First-principles data

r2SCAN+rVV10 run on orthorhombic CsRb2CuO2 (Pnnm, no. 58) finished: E above hull = 15 meV atom⁻¹, cohesive energy = 3.21 eV atom⁻¹, calculated density = 4.62 g/cm^3